Crystal	Method	Boundary energy [J/m²]
Mo Σ3(112) grain boundary	r2SCAN (on a learned potential's structure, mesh ang: 70)	0.67